With DFT (r2SCAN), we obtain for beryllium sulfide in P6₃mc, no. 186 an in-plane (ab) hole effective mass of 1.0 m_0 and a hole mass parallel to the c-axis of 1.4 m_0.

Calculations on C₄H₄CoN₂O₁₀V₄ in P2₁/m, no. 11 with r2SCAN+rVV10 yield a hole effective mass along a of 2.8 m_0, an effective hole mass parallel to b of 3.9 m_0 and an effective mass of holes along c* of 15 m_0.